Simulation summary

Q³ α-cristobalite SiO₂(101) surface (4.9 SiOH nm⁻²), band of the antisymmetric C-H stretch of CH3 bonded to O (6 modes per cell) at the reacting site before the step O-Hf(OMe)3* → O-HfH(OMe)2* + H2C=O (earlier: Hf(OMe)4 monomer binds at O-H and loses OMe as MeOH), in-plane cell area of 1.6 nm² / GGA-PBEsol (remark: such values missed their lab check in r2SCAN+rVV10) / intensity-weighted average harmonic wavenumber: 2988 cm⁻¹